Calculated properties

At the DFT (PBE) level, SnGe5Se2Te4 (Cm) shows a hole effective mass (harmonic mean over directions) of 0.224 m_e.